Calculated properties

When LaNi (Cmcm) is calculated with r2SCAN, the shear modulus μ is 13 GPa and the elastic modulus (E) is 37 GPa.
We ran r2SCAN on PdSnF6 (R-3) and found that its shear modulus μ is 20 GPa and its elastic modulus (E) is 49 GPa.
When MgSnO2(OH)2 (C2/m) is calculated with r2SCAN, the shear modulus μ is 43 GPa and the elastic modulus (E) is 112 GPa.
We ran r2SCAN on Sc2CoGa (P4/mmm) and found that its shear modulus μ is 62 GPa and its elastic modulus (E) is 153 GPa.
We ran r2SCAN on Hf3Ti2TaPd8 (P4/mmm) and found that its shear modulus μ is 38.5 GPa and its elastic modulus (E) is 107 GPa.
When Ir3Pt19Cu2Si12 (P-42m) is calculated with r2SCAN, the shear modulus μ is 74 GPa and the elastic modulus (E) is 200 GPa.
When Ti2W5N8 (Cmmm) is calculated with LDA, the shear modulus μ is 89 GPa and the elastic modulus (E) is 243 GPa.
When pyrochroite manganese(II) hydroxide is calculated with r2SCAN+U+rVV10, the shear modulus μ is 33 GPa and the elastic modulus (E) is 83 GPa.